First-principles data

strontium plutonium iodide (SrPuI6) in #15
functional: r²SCAN+rVV10
dNN(Pu–I): 2.99 Å
dNN(Sr–I): 3.25 Å